Calculated properties

r2SCAN+rVV10 run on copper magnesium chromium telluride (CuMgCrTe3) (P-31m, trigonal) finished: cell volume per atom = 24.6 Å^3/atom
HSE06 run on iron niobium oxide (Fe2Nb4O13) (C2/m, monoclinic) finished: theoretical smallest valence-to-conduction band separation at the same k-point = 3.87 eV
r2SCAN+rVV10 run on Cd4As2IBr (I-42m) finished: ρ = 5.28 g cm⁻³, energy relative to competing phases = 45 meV per atom, atomisation energy per atom = 2.18 eV/atom
r2SCAN+U run on AgCo(SeO3)2 (P21/c, monoclinic) finished: ρ = 5.56 g cm⁻³, energy relative to competing phases = 28 meV per atom